Relaxed structures from a DFT study of these cases:
- a Si vacancy with added 3 H near the interface of amorphous SiO2 on amorphous InGaZnO4
- a Si vacancy near the interface of amorphous SiO2 on amorphous InGaZnO4

They can include metastable forms and reference structures, such as a clean host or a free molecule. Learned potentials proposed many of the starting structures, and made any amorphous part.

A periodic cell (Ga20H3In20O150Si34Zn20, charge -1), relaxed in r2SCAN:
247
Lattice="11 0 0 0 11 0 0 0 26.3236" pbc="T T T"
O 6.895 4.552 0.006
O 4.78 10.314 0.024
Si 9.324 10.083 0.097
O 7.633 9.974 0.173
O 9.769 0.56 0.412
O 6.733 1.897 0.407
O 1.558 7.491 0.523
Zn 8.853 2.158 0.623
O 4.655 3.761 0.561
Zn 0.458 5.791 0.599
Ga 6.293 0.162 0.736
O 2.184 2.525 0.73
O 2.141 10.46 0.815
In 5.416 5.805 0.937
O 9.552 6.04 0.986
O 6.661 7.474 1.143
O 10.009 9.047 1.171
In 8.646 7.58 1.913
Ga 0.93 8.716 1.926
Zn 2.998 3.896 1.998
In 1.919 1.018 2.208
O 9.039 3.244 2.196
O 1.06 4.74 2.203
O 6.066 10.775 2.494
O 4.312 5.407 2.681
Zn 4.638 9.375 2.747
O 2.727 8.461 2.843
Ga 10.688 3.618 2.876
O 10.956 7.478 3.09
O 0.75 10.248 3.137
O 5.999 2.84 3.16
O 0.434 2.006 3.3
O 3.529 10.934 3.344
O 3.134 2.541 3.453
Zn 7.862 2.498 3.502
O 8.164 8.55 3.679
Ga 5.564 4.508 3.796
Zn 3.671 6.993 3.766
O 7.023 5.627 3.919
Zn 0.789 5.91 3.94
Zn 7.42 10.293 3.878
In 5.053 1.206 4.032
O 8.563 0.831 4.241
Ga 2.255 9.855 4.169
O 5.148 8.208 4.288
O 10.364 4.524 4.512
In 10.65 0.62 4.667
In 9.958 8.185 4.803
O 2.427 6.123 4.931
Zn 6.844 7.401 4.906
Ga 2.579 2.211 5.195
O 6.174 10.877 5.287
O 1.761 0.561 5.398
In 8.398 4.93 5.403
O 4.777 4.578 5.457
O 7.292 3.138 5.565
O 2.652 9.005 5.712
O 8.598 6.951 5.848
O 10.561 9.851 5.77
O 4.277 1.888 5.931
Zn 5.058 9.308 6.009
O 0.197 6.993 6.087
O 10.118 1.87 6.311
O 1.878 3.565 6.273
Ga 3.169 4.987 6.295
In 7.94 1.241 6.382
Zn 10.886 3.662 6.365
Ga 1.889 7.533 6.533
Ga 5.637 3.503 6.757
O 6.243 7.948 6.978
O 9.459 4.771 7.289
In 2.026 10.488 7.272
O 3.014 6.393 7.446
Ga 10.011 6.619 7.507
O 8.17 10.509 7.502
O 6.157 1.827 7.625
O 6.617 4.91 7.647
O 4.248 10.143 7.584
Ga 4.532 0.958 7.709
Zn 10.045 9.833 7.661
O 4.019 3.917 7.905
Ga 7.526 8.84 7.958
O 2.762 1.281 8.207
O 1.558 8.616 8.17
O 9.232 8.119 8.275
Zn 10.377 1.665 8.354
Zn 5.675 6.598 8.388
O 0.338 0.007 8.45
O 8.511 2.222 8.462
Ga 2.41 3.054 8.461
Ga 7.961 4.026 8.63
O 0.565 3.265 8.729
O 0.374 6.148 8.757
Ga 6.861 1.436 9.438
In 2.282 6.966 9.414
O 4.351 7.626 9.469
O 5.055 0.698 9.69
Ga 10.77 4.682 9.663
O 6.868 9.079 9.671
In 4.774 9.594 9.81
O 6.639 3.283 9.918
Zn 4.86 4.105 9.894
O 8.936 4.953 9.917
Zn 0.914 9.654 9.99
O 3.137 3.052 10.248
O 6.253 6.076 10.438
O 3.468 5.566 10.579
O 2.814 10.133 10.712
O 10.289 10.339 10.809
O 7.692 0.675 10.896
In 3.11 1.135 10.951
O 1.364 8.009 11.087
In 8.384 9.529 11.05
Ga 7.914 5.874 11.245
O 0.542 4.991 11.303
Ga 4.759 6.732 11.34
O 9.751 2.566 11.384
Zn 2.359 4.277 11.545
O 8.923 7.341 11.68
Ga 10.528 0.922 11.759
In 7.723 2.658 11.838
O 1.233 1.62 11.911
O 4.716 8.545 11.971
O 5.673 2.567 12.312
In 0.078 6.937 12.348
Zn 10.588 3.844 12.607
O 7.61 4.646 12.582
In 2.652 8.944 12.732
O 3.574 1.164 13.019
O 7.625 9.463 12.98
O 4.532 5.716 13.061
O 9.91 0.119 13.356
O 2.171 6.881 13.393
O 5.895 0.159 13.541
Si 5.087 1.574 13.489
O 2.422 4.165 13.469
Ga 5.726 9.215 13.48
O 10.287 5.484 13.621
O 10.399 8.465 13.629
O 1.359 10.255 13.73
Zn 7.88 0.225 13.76
In 5.967 4.265 13.916
Si 3.083 5.623 13.897
Zn 8.431 7.807 13.863
In 1.841 1.968 13.966
O 8.19 2.12 14.019
Si 10.813 9.948 14.088
O 10.838 2.692 14.151
O 6.46 7.685 14.192
O 4.03 9.269 14.46
O 5.128 2.535 14.761
H 6.136 6.952 14.774
Si 9.437 2.597 14.977
Si 9.791 5.519 15.179
O 8.799 6.728 15.423
O 9.05 4.085 15.496
O 6.187 5.454 15.529
O 3.415 5.642 15.48
O 10.364 10.102 15.657
O 2.131 1.852 15.932
H 7.085 5.355 15.866
Si 4.108 9.643 16.049
O 0.145 5.537 16.086
O 9.678 1.604 16.233
O 5.367 10.653 16.201
O 7.884 10.782 16.428
Si 9.486 0.045 16.622
H 7.488 7.15 16.575
O 2.785 10.368 16.626
O 4.481 8.367 16.942
O 4.387 3.706 17.049
Si 3.669 5.135 17.003
Si 2.491 0.896 17.145
Si 6.496 0.185 17.204
O 6.319 1.784 17.394
O 7.003 7.43 17.372
Si 0.639 5.474 17.6
O 2.184 4.999 17.68
Si 5.474 7.443 17.837
Si 4.953 2.502 17.927
O 4.599 6.084 17.932
O 3.795 1.375 18.006
O 1.279 0.88 18.222
O 0.544 6.97 18.239
O 9.904 10.768 18.151
O 10.664 4.508 18.482
O 6.426 10.509 18.677
Si 10.915 0.684 19.03
O 10.095 2.055 19.292
O 5.343 3.063 19.41
O 5.675 8.066 19.351
O 2.58 8.099 19.549
Si 1.137 7.365 19.672
Si 10.376 3.564 19.755
Si 5.839 9.595 19.869
O 4.316 9.972 20.316
O 0.244 0.002 20.45
O 3.132 4.011 20.452
O 1.339 6.025 20.549
O 0.144 8.371 20.463
O 0.672 3.501 20.711
Si 4.714 3.835 20.659
O 9.142 4.11 20.687
Si 3.319 8.806 20.812
O 5.292 5.34 20.855
Si 1.781 4.582 21.092
O 6.703 9.796 21.222
Si 0.593 9.689 21.304
O 4.031 7.638 21.707
O 2.164 9.543 21.676
O 4.976 3 22.022
Si 5.016 6.402 22.041
Si 8.836 3.958 22.267
O 6.476 6.966 22.404
O 7.558 3.012 22.518
O 1.921 4.742 22.691
O 10.83 9.781 22.707
O 8.899 8.02 22.846
Si 6.75 10.355 22.756
O 6.08 0.824 22.89
Si 6.123 2.424 22.993
O 10.165 3.424 23.016
O 8.528 5.397 23.015
O 8.336 10.589 23.07
Si 7.842 6.871 23.214
O 4.383 5.57 23.315
Si 9.433 9.46 23.4
O 6.1 9.347 23.82
Si 2.934 5.074 23.888
O 5.802 2.898 24.515
Si 10.58 3.443 24.586
O 2.38 6.357 24.728
O 0.755 2.362 24.83
O 2.984 3.709 24.78
O 7.564 6.912 24.824
O 9.694 9.419 24.987
O 3.009 0.939 25.12
O 2.842 9.095 25.083
O 10.914 4.938 25.174
O 9.15 3.171 25.344
Si 2.267 2.385 25.434
In 8.711 5.272 25.63
In 6.191 8.461 25.636
Si 2.762 7.585 25.716
Si 3.175 10.491 25.892
Si 5.962 3.218 26.093
O 4.315 7.29 26.2

A periodic cell (Ga20H3In20O150Si34Zn20, charge -1), relaxed in r2SCAN:
247
Lattice="11 0 0 0 11 0 0 0 26.3236" pbc="T T T"
O 4.796 10.312 0.013
Si 9.336 10.085 0.096
O 7.646 9.975 0.173
O 9.782 0.56 0.42
O 6.746 1.896 0.403
O 1.567 7.487 0.52
Zn 8.863 2.157 0.625
O 4.67 3.758 0.557
Zn 0.467 5.788 0.602
Ga 6.303 0.162 0.736
O 2.195 2.527 0.731
O 2.158 10.465 0.814
In 5.425 5.801 0.935
O 9.561 6.037 0.986
O 6.671 7.468 1.139
O 10.019 9.041 1.163
In 8.655 7.578 1.911
Ga 0.933 8.709 1.928
Zn 2.996 3.898 2.006
In 1.919 1.018 2.207
O 9.035 3.245 2.197
O 1.059 4.738 2.207
O 6.066 10.773 2.492
O 4.311 5.404 2.676
O 2.727 8.46 2.842
Zn 4.639 9.374 2.753
Ga 10.684 3.617 2.878
O 10.952 7.475 3.089
O 0.75 10.245 3.133
O 5.995 2.838 3.159
O 0.429 2.002 3.296
O 3.529 10.933 3.346
O 3.128 2.539 3.455
Zn 7.857 2.497 3.502
O 8.163 8.55 3.674
Ga 5.559 4.505 3.797
Zn 3.668 6.99 3.766
O 7.018 5.623 3.919
Zn 0.779 5.907 3.95
Zn 7.418 10.292 3.878
In 5.05 1.206 4.036
O 8.559 0.831 4.241
Ga 2.252 9.855 4.169
O 5.146 8.205 4.291
O 10.358 4.518 4.514
In 10.645 0.621 4.668
In 9.953 8.186 4.801
O 2.424 6.12 4.928
Zn 6.842 7.399 4.906
Ga 2.572 2.21 5.198
O 6.172 10.874 5.287
O 1.754 0.56 5.398
In 8.391 4.925 5.405
O 4.769 4.575 5.456
O 7.284 3.134 5.566
O 2.646 9.004 5.71
O 8.593 6.948 5.842
O 10.55 9.853 5.771
O 4.271 1.888 5.932
Zn 5.056 9.307 6.015
O 0.192 6.989 6.079
O 10.111 1.864 6.318
O 1.869 3.565 6.272
Ga 3.162 4.985 6.296
In 7.933 1.237 6.385
Zn 10.876 3.657 6.373
Ga 1.882 7.532 6.529
Ga 5.627 3.499 6.757
O 6.241 7.95 6.987
O 9.451 4.77 7.29
In 2.012 10.486 7.274
O 3.01 6.395 7.442
Ga 10.002 6.618 7.501
O 8.156 10.511 7.516
O 6.146 1.822 7.625
O 6.604 4.905 7.65
O 4.237 10.143 7.584
Ga 4.518 0.957 7.712
Zn 10.032 9.831 7.662
O 4.007 3.916 7.905
Ga 7.517 8.84 7.979
O 2.745 1.282 8.198
O 1.543 8.614 8.161
O 9.226 8.117 8.271
Zn 10.364 1.662 8.367
Zn 5.66 6.597 8.386
O 0.323 0.003 8.46
O 8.498 2.222 8.466
Ga 2.398 3.053 8.463
Ga 7.942 4.022 8.642
O 0.552 3.265 8.733
O 0.367 6.148 8.748
Ga 6.845 1.431 9.433
In 2.272 6.976 9.408
O 4.344 7.628 9.466
O 5.036 0.699 9.689
Ga 10.751 4.689 9.655
O 6.86 9.074 9.694
In 4.762 9.595 9.812
O 6.62 3.274 9.926
Zn 4.846 4.112 9.892
O 8.918 4.958 9.916
Zn 0.892 9.663 9.999
O 3.125 3.051 10.251
O 6.233 6.061 10.439
O 3.444 5.573 10.569
O 2.795 10.137 10.704
O 10.273 10.344 10.836
O 7.662 0.661 10.893
In 3.092 1.135 10.964
O 1.345 8.012 11.079
In 8.364 9.542 11.089
O 0.505 4.996 11.305
Ga 7.891 5.868 11.256
Ga 4.748 6.728 11.345
O 9.727 2.551 11.39
Zn 2.324 4.286 11.524
O 8.904 7.339 11.683
Ga 10.523 0.923 11.794
In 7.702 2.624 11.846
O 1.224 1.632 11.924
O 4.69 8.554 11.961
O 5.655 2.542 12.331
In 0.06 6.946 12.341
Zn 10.519 3.868 12.601
O 7.61 4.615 12.576
In 2.647 8.939 12.724
O 3.545 1.143 13.038
O 4.504 5.673 13.029
O 7.63 9.473 13.041
O 9.9 0.117 13.386
O 2.16 6.881 13.379
Si 5.06 1.547 13.505
O 2.385 4.173 13.454
Ga 5.732 9.171 13.48
O 5.87 0.136 13.563
O 10.258 5.508 13.636
O 10.372 8.45 13.646
O 1.346 10.218 13.72
Zn 7.855 0.219 13.855
In 5.951 4.234 13.906
Si 3.069 5.62 13.874
O 6.439 7.506 13.915
Zn 8.422 7.771 13.86
In 1.837 2.042 13.968
O 8.167 2.121 14.052
O 10.808 2.705 14.128
Si 10.803 9.933 14.095
O 4.059 9.207 14.49
H 6.158 6.874 14.626
O 5.082 2.517 14.771
Si 9.431 2.603 14.986
Si 9.787 5.527 15.202
O 9.061 4.089 15.523
O 6.225 5.43 15.497
O 3.423 5.643 15.452
O 8.775 6.723 15.47
H 7.163 5.444 15.723
O 10.374 10.091 15.672
O 2.073 2.041 15.952
O 0.153 5.555 16.091
Si 4.046 9.702 16.05
O 9.703 1.607 16.234
O 5.365 10.628 16.223
O 7.889 10.809 16.397
O 2.73 10.537 16.458
Si 9.496 0.05 16.619
H 7.433 7.278 16.559
O 6.697 7.827 16.886
Si 3.689 5.165 16.978
Si 2.454 1.014 17.101
O 4.42 3.748 17.052
O 4.21 8.508 17.114
Si 6.503 0.188 17.196
O 6.313 1.787 17.374
Si 0.656 5.481 17.602
O 2.214 5.046 17.678
Si 5.376 7.575 17.756
Si 4.96 2.521 17.912
O 4.645 6.142 17.852
O 3.772 1.425 17.976
O 1.257 0.924 18.193
O 9.894 10.774 18.155
O 0.529 6.968 18.26
O 10.7 4.49 18.479
O 6.467 10.54 18.684
Si 10.912 0.695 19.023
O 10.081 2.054 19.311
O 5.778 8.067 19.28
O 5.352 3.06 19.404
O 2.587 8.062 19.566
Si 1.135 7.352 19.69
Si 10.395 3.561 19.759
Si 5.88 9.59 19.848
O 4.344 9.935 20.271
O 0.275 0.002 20.431
O 3.148 4.027 20.445
O 0.157 8.374 20.478
O 1.317 6.009 20.566
O 0.694 3.477 20.711
Si 4.729 3.835 20.654
O 9.171 4.132 20.69
O 5.317 5.337 20.85
Si 3.34 8.793 20.805
Si 1.791 4.571 21.096
O 6.721 9.78 21.215
Si 0.619 9.699 21.301
O 4.068 7.637 21.698
O 2.194 9.552 21.664
O 4.987 2.998 22.016
Si 5.044 6.396 22.039
Si 8.855 3.966 22.268
O 6.504 6.959 22.402
O 7.571 3.025 22.508
O 1.94 4.729 22.694
O 10.857 9.798 22.705
Si 6.772 10.353 22.746
O 8.926 8.026 22.842
O 6.103 0.824 22.867
Si 6.139 2.424 22.984
O 10.179 3.421 23.017
O 8.555 5.402 23.024
O 8.358 10.593 23.05
Si 7.868 6.879 23.217
O 4.401 5.567 23.31
Si 9.457 9.47 23.393
O 6.128 9.348 23.814
Si 2.951 5.073 23.888
O 5.817 2.888 24.508
Si 10.596 3.442 24.587
O 2.395 6.361 24.718
O 0.773 2.362 24.828
O 3.002 3.712 24.784
O 7.588 6.923 24.824
O 9.71 9.434 24.981
O 3.026 0.942 25.119
O 2.853 9.097 25.081
O 10.929 4.937 25.174
O 9.166 3.168 25.345
Si 2.283 2.387 25.436
In 8.725 5.27 25.627
In 6.202 8.463 25.635
Si 2.773 7.585 25.714
Si 3.189 10.493 25.89
Si 5.975 3.215 26.085
O 4.326 7.289 26.196
O 6.905 4.553 26.313

A periodic cell (Ga20H3In20O150Si34Zn20, net moment 1 μB), relaxed in r2SCAN:
247
Lattice="11 0 0 0 11 0 0 0 26.3236" pbc="T T T"
O 6.89 4.556 0.013
Si 9.323 10.093 0.105
O 4.763 10.309 0.054
O 7.631 9.979 0.178
O 9.767 0.566 0.441
O 6.725 1.902 0.41
O 1.556 7.489 0.525
Zn 8.846 2.165 0.616
O 4.648 3.767 0.57
Zn 0.455 5.794 0.593
Ga 6.288 0.166 0.735
O 2.174 2.521 0.733
O 2.118 10.445 0.821
In 5.412 5.812 0.935
O 9.549 6.04 0.993
O 6.647 7.489 1.156
O 10.008 9.052 1.177
In 8.638 7.587 1.901
Ga 0.932 8.73 1.908
Zn 3.01 3.891 1.985
In 1.916 1.018 2.205
O 9.052 3.245 2.196
O 1.07 4.743 2.201
O 6.07 10.784 2.499
O 4.319 5.413 2.688
Zn 4.641 9.377 2.722
O 2.737 8.463 2.838
Ga 10.699 3.621 2.873
O 10.974 7.487 3.089
O 0.75 10.25 3.148
O 6.011 2.845 3.17
O 0.458 2.021 3.326
O 3.53 10.937 3.341
O 3.151 2.545 3.452
Zn 7.871 2.495 3.489
O 8.168 8.543 3.685
Ga 5.568 4.513 3.796
Zn 3.681 6.998 3.76
O 7.028 5.63 3.933
Zn 0.811 5.916 3.911
Zn 7.428 10.291 3.865
In 5.057 1.207 4.024
O 8.569 0.832 4.237
Ga 2.265 9.847 4.158
O 5.154 8.222 4.286
O 10.376 4.532 4.513
In 10.655 0.618 4.662
In 9.97 8.184 4.793
O 2.432 6.135 4.938
Zn 6.851 7.404 4.898
Ga 2.578 2.21 5.183
O 6.195 10.888 5.292
O 1.759 0.564 5.408
In 8.41 4.93 5.397
O 4.781 4.575 5.46
O 7.301 3.141 5.583
O 2.651 9.013 5.714
O 10.521 9.86 5.778
O 4.276 1.882 5.933
O 8.614 6.951 5.867
Zn 5.067 9.316 5.993
O 0.205 7.01 6.098
O 10.117 1.867 6.314
O 1.886 3.559 6.284
Zn 10.888 3.659 6.339
Ga 3.173 4.982 6.289
In 7.933 1.223 6.365
Ga 1.907 7.526 6.519
Ga 5.65 3.496 6.747
O 6.243 7.946 6.976
O 9.465 4.765 7.301
In 2.023 10.489 7.264
O 3.034 6.39 7.445
Ga 10.001 6.631 7.494
O 6.163 1.822 7.627
O 4.262 10.139 7.582
O 8.143 10.53 7.567
Ga 4.538 0.957 7.693
O 6.611 4.9 7.664
Zn 10.027 9.845 7.661
O 4.027 3.906 7.913
Ga 7.523 8.832 7.956
O 2.773 1.263 8.232
O 1.584 8.619 8.179
Zn 10.388 1.666 8.337
O 9.23 8.127 8.298
Zn 5.658 6.586 8.357
O 8.521 2.209 8.477
Ga 2.419 3.041 8.457
O 0.336 10.999 8.463
Ga 7.971 4.014 8.619
O 0.579 3.255 8.744
O 0.365 6.161 8.758
Ga 6.887 1.406 9.419
In 2.282 6.956 9.398
O 4.358 7.618 9.479
Ga 10.771 4.682 9.638
O 5.076 0.684 9.697
O 6.863 9.041 9.682
In 4.776 9.591 9.77
O 6.653 3.255 9.924
Zn 4.874 4.092 9.86
O 8.938 4.928 9.93
Zn 0.93 9.643 9.963
O 3.151 3.04 10.256
O 6.246 6.04 10.431
O 3.457 5.565 10.574
O 2.832 10.117 10.729
O 10.318 10.301 10.847
O 7.708 0.64 10.909
In 3.137 1.122 10.952
In 8.404 9.508 11.002
O 1.361 8.002 11.082
Ga 7.906 5.858 11.229
O 0.533 4.981 11.295
Ga 4.758 6.726 11.309
O 9.765 2.529 11.388
Zn 2.356 4.275 11.524
O 8.902 7.334 11.694
Ga 10.555 0.896 11.768
In 7.735 2.659 11.802
O 1.256 1.598 11.942
O 4.738 8.52 11.991
O 5.688 2.527 12.309
In 0.079 6.929 12.32
Zn 10.589 3.828 12.582
O 7.612 4.635 12.58
In 2.664 8.926 12.705
O 3.593 1.12 13.041
O 7.649 9.441 12.996
O 4.537 5.721 13.061
O 9.901 0.105 13.372
O 2.162 6.875 13.386
O 5.934 0.125 13.542
Si 5.105 1.542 13.491
O 2.435 4.165 13.456
Ga 5.714 9.187 13.494
O 10.291 5.478 13.603
O 10.326 8.44 13.644
Zn 7.899 0.245 13.725
O 1.33 10.157 13.728
Zn 8.435 7.852 13.85
In 5.945 4.236 13.863
Si 3.086 5.628 13.891
In 1.872 2.029 13.965
O 8.191 2.128 14.009
O 10.837 2.713 14.149
Si 10.789 9.923 14.109
O 6.543 7.647 14.182
O 4.057 9.236 14.475
O 5.152 2.515 14.756
H 6.342 6.797 14.762
Si 9.436 2.601 14.973
Si 9.805 5.506 15.154
O 6.234 5.516 15.425
O 8.816 6.755 15.361
O 9.037 4.097 15.487
O 3.412 5.644 15.474
O 10.338 10.082 15.67
O 2.127 1.905 15.929
H 7.067 5.303 15.863
O 0.118 5.572 16.097
Si 4.1 9.662 16.061
O 9.678 1.601 16.219
O 5.368 10.659 16.199
O 7.876 10.787 16.44
H 7.367 7.175 16.548
Si 9.476 0.048 16.636
O 2.773 10.414 16.58
O 4.419 3.729 17.026
Si 3.649 5.134 17.001
O 4.435 8.401 16.987
Si 2.481 0.933 17.134
Si 6.489 0.192 17.218
O 6.316 1.791 17.399
O 6.954 7.445 17.377
Si 0.626 5.482 17.615
O 2.163 4.975 17.659
Si 4.954 2.521 17.93
O 4.571 6.096 17.924
Si 5.426 7.467 17.87
O 3.786 1.405 17.994
O 1.265 0.903 18.2
O 0.56 6.98 18.243
O 9.902 10.778 18.159
O 10.642 4.521 18.482
O 6.407 10.51 18.685
Si 10.914 0.701 19.033
O 10.085 2.068 19.285
O 5.335 3.09 19.406
O 5.663 8.073 19.376
O 2.583 8.103 19.57
Si 1.136 7.376 19.687
Si 10.363 3.574 19.761
Si 5.827 9.608 19.893
O 4.305 9.983 20.335
O 0.261 0.02 20.445
O 3.124 4.027 20.442
O 0.139 8.389 20.46
O 1.322 6.03 20.555
O 0.666 3.507 20.704
Si 4.704 3.853 20.664
O 9.131 4.121 20.691
Si 3.312 8.815 20.839
O 5.28 5.359 20.86
Si 1.773 4.587 21.096
O 6.699 9.808 21.236
Si 0.586 9.706 21.309
O 4.027 7.65 21.733
O 2.153 9.551 21.695
O 4.965 3.012 22.021
Si 5.011 6.411 22.058
Si 8.827 3.969 22.274
O 6.471 6.973 22.42
O 7.546 3.029 22.522
O 1.919 4.738 22.693
O 10.81 9.807 22.701
Si 6.737 10.37 22.772
O 6.065 0.838 22.891
O 8.891 8.036 22.857
Si 6.111 2.437 22.997
O 10.158 3.429 23.014
O 8.529 5.408 23.025
O 8.32 10.604 23.092
Si 7.84 6.882 23.226
O 4.378 5.568 23.325
Si 9.423 9.477 23.409
O 6.078 9.363 23.832
Si 2.929 5.068 23.894
O 5.789 2.909 24.519
Si 10.572 3.442 24.585
O 2.371 6.349 24.733
O 0.743 2.358 24.832
O 2.976 3.701 24.784
O 7.563 6.92 24.837
O 9.7 9.438 24.994
O 2.997 0.93 25.131
O 2.837 9.092 25.084
O 10.907 4.935 25.179
O 9.138 3.172 25.338
Si 2.255 2.379 25.436
In 8.708 5.273 25.633
In 6.183 8.465 25.639
Si 2.758 7.58 25.715
Si 3.161 10.483 25.9
Si 5.954 3.223 26.096
O 4.311 7.289 26.197

A periodic cell (Ga20H3In20O150Si34Zn20, net moment 1 μB), relaxed in r2SCAN:
247
Lattice="11 0 0 0 11 0 0 0 26.3236" pbc="T T T"
O 4.787 10.307 0.034
Si 9.339 10.095 0.102
O 7.647 9.979 0.176
O 6.742 1.9 0.408
O 9.783 0.565 0.451
O 1.57 7.485 0.521
Zn 8.859 2.163 0.62
O 4.667 3.761 0.565
Zn 0.468 5.789 0.596
Ga 6.302 0.164 0.736
O 2.19 2.522 0.733
O 2.143 10.449 0.82
In 5.424 5.806 0.932
O 9.562 6.035 0.99
O 6.661 7.481 1.149
O 10.022 9.043 1.163
In 8.65 7.583 1.897
Ga 0.938 8.72 1.911
Zn 3.011 3.891 1.993
In 1.919 1.016 2.205
O 9.049 3.247 2.197
O 1.07 4.739 2.206
O 6.07 10.777 2.496
O 4.32 5.409 2.682
Zn 4.643 9.374 2.735
O 2.739 8.46 2.839
Ga 10.697 3.619 2.876
O 10.972 7.482 3.087
O 0.752 10.245 3.143
O 6.006 2.84 3.169
O 0.452 2.013 3.317
O 3.532 10.934 3.347
O 3.145 2.541 3.455
Zn 7.867 2.494 3.489
O 8.169 8.542 3.676
Ga 5.564 4.507 3.797
Zn 3.68 6.992 3.762
O 7.024 5.623 3.932
Zn 0.802 5.911 3.923
Zn 7.428 10.289 3.864
In 5.056 1.204 4.031
O 8.565 0.832 4.235
Ga 2.263 9.846 4.159
O 5.154 8.214 4.294
O 10.371 4.524 4.517
In 10.649 0.619 4.661
In 9.966 8.183 4.791
O 2.43 6.129 4.937
Zn 6.852 7.4 4.896
Ga 2.572 2.206 5.187
O 6.195 10.881 5.292
O 1.75 0.56 5.407
In 8.404 4.922 5.399
O 4.774 4.569 5.46
O 7.293 3.134 5.582
O 2.642 9.01 5.713
O 10.503 9.863 5.777
O 4.269 1.877 5.934
O 8.607 6.945 5.857
Zn 5.07 9.312 6.003
O 0.199 7.005 6.089
O 10.109 1.86 6.319
O 1.877 3.556 6.285
Zn 10.879 3.653 6.35
Ga 3.167 4.978 6.292
In 7.927 1.217 6.369
Ga 1.9 7.523 6.517
Ga 5.641 3.49 6.749
O 6.241 7.947 6.992
O 9.456 4.764 7.302
In 2.01 10.485 7.267
O 3.031 6.391 7.443
Ga 9.993 6.628 7.487
O 6.152 1.816 7.625
O 4.251 10.136 7.583
O 8.125 10.534 7.588
Ga 4.523 0.955 7.699
O 6.599 4.894 7.668
Zn 10.011 9.844 7.662
O 4.015 3.901 7.914
Ga 7.514 8.832 7.985
O 2.755 1.261 8.225
O 1.569 8.615 8.172
O 9.224 8.123 8.29
Zn 10.374 1.662 8.35
Zn 5.649 6.583 8.362
O 8.508 2.209 8.48
Ga 2.404 3.039 8.455
O 0.321 10.993 8.472
Ga 7.951 4.01 8.634
O 0.564 3.254 8.745
O 0.36 6.159 8.748
Ga 6.875 1.397 9.414
In 2.271 6.962 9.394
O 4.349 7.62 9.482
Ga 10.751 4.687 9.629
O 5.056 0.685 9.694
O 6.854 9.035 9.711
In 4.764 9.594 9.777
O 6.634 3.243 9.931
Zn 4.859 4.089 9.861
O 8.921 4.936 9.93
Zn 0.9 9.646 9.969
O 3.134 3.036 10.256
O 6.23 6.03 10.433
O 3.438 5.566 10.566
O 2.812 10.119 10.724
O 7.674 0.625 10.908
O 10.294 10.302 10.871
In 3.112 1.122 10.962
O 1.34 8.005 11.073
In 8.375 9.52 11.058
Ga 7.886 5.852 11.244
O 0.498 4.985 11.294
Ga 4.747 6.724 11.308
O 9.734 2.516 11.393
Zn 2.32 4.28 11.503
O 8.886 7.334 11.698
Ga 10.536 0.896 11.796
In 7.706 2.619 11.816
O 1.236 1.605 11.95
O 4.711 8.525 11.992
O 5.659 2.505 12.324
In 0.06 6.934 12.314
Zn 10.524 3.848 12.574
O 7.607 4.603 12.574
In 2.65 8.929 12.694
O 4.519 5.701 13.038
O 3.557 1.1 13.057
O 7.635 9.439 13.082
O 9.87 0.097 13.395
O 2.408 4.177 13.437
O 2.15 6.881 13.37
Si 5.072 1.519 13.505
Ga 5.708 9.14 13.507
O 5.902 0.105 13.563
O 10.265 5.498 13.615
O 10.313 8.427 13.661
O 1.311 10.145 13.713
Zn 7.863 0.233 13.854
In 5.925 4.21 13.855
Si 3.071 5.632 13.867
O 6.526 7.456 13.91
Zn 8.432 7.813 13.858
In 1.855 2.077 13.966
O 8.16 2.128 14.048
O 10.803 2.719 14.127
Si 10.774 9.915 14.112
O 4.072 9.186 14.511
H 6.362 6.748 14.661
O 5.102 2.5 14.765
Si 9.425 2.612 14.981
Si 9.803 5.521 15.174
O 6.263 5.48 15.406
O 3.412 5.653 15.445
O 8.803 6.758 15.412
O 9.041 4.107 15.51
O 10.345 10.081 15.681
H 7.142 5.312 15.768
O 2.068 2.116 15.948
O 0.13 5.58 16.101
Si 4.026 9.74 16.058
O 9.698 1.614 16.225
O 5.356 10.649 16.222
O 2.715 10.608 16.396
O 7.877 10.822 16.396
Si 9.484 0.062 16.629
H 7.359 7.331 16.674
O 6.565 7.869 16.79
O 4.458 3.784 17.033
Si 3.667 5.171 16.973
Si 2.439 1.068 17.086
Si 6.492 0.206 17.204
O 4.137 8.576 17.161
O 6.309 1.805 17.375
Si 0.644 5.484 17.615
O 2.195 5.02 17.662
O 4.602 6.177 17.836
Si 5.301 7.623 17.767
Si 4.96 2.549 17.915
O 3.759 1.466 17.962
O 1.237 0.953 18.163
O 9.887 10.786 18.159
O 0.542 6.973 18.262
O 10.677 4.499 18.478
O 6.456 10.553 18.685
Si 10.909 0.713 19.023
O 10.068 2.065 19.309
O 5.786 8.081 19.269
O 5.347 3.086 19.402
O 2.594 8.052 19.588
Si 1.133 7.357 19.703
Si 10.383 3.569 19.768
Si 5.877 9.603 19.858
O 4.339 9.935 20.273
O 0.298 0.016 20.417
O 3.143 4.045 20.437
O 0.155 8.391 20.472
O 1.294 6.008 20.572
O 0.692 3.478 20.704
Si 4.721 3.853 20.661
O 9.163 4.144 20.697
Si 3.338 8.797 20.825
O 5.31 5.354 20.854
Si 1.784 4.573 21.101
O 6.721 9.787 21.219
Si 0.619 9.714 21.3
O 4.075 7.65 21.718
O 2.19 9.558 21.674
O 4.979 3.009 22.016
Si 5.045 6.402 22.056
Si 8.85 3.975 22.278
O 6.506 6.963 22.417
O 7.56 3.042 22.513
O 1.939 4.723 22.696
O 10.845 9.824 22.694
Si 6.765 10.364 22.753
O 6.093 0.834 22.86
O 8.926 8.041 22.852
Si 6.131 2.433 22.986
O 10.177 3.423 23.015
O 8.561 5.412 23.037
O 8.349 10.607 23.059
Si 7.873 6.889 23.23
O 4.399 5.565 23.318
Si 9.454 9.488 23.397
O 6.116 9.361 23.82
Si 2.949 5.067 23.893
O 5.806 2.89 24.512
Si 10.592 3.438 24.587
O 2.39 6.354 24.721
O 0.766 2.356 24.829
O 2.998 3.705 24.788
O 7.593 6.934 24.837
O 9.72 9.46 24.982
O 3.019 0.934 25.129
O 2.851 9.093 25.082
O 10.927 4.931 25.178
O 9.159 3.167 25.34
Si 2.276 2.38 25.437
In 8.725 5.269 25.628
In 6.198 8.467 25.635
Si 2.772 7.581 25.712
Si 3.181 10.485 25.897
Si 5.97 3.218 26.088
O 4.326 7.287 26.192
O 6.901 4.556 26.315
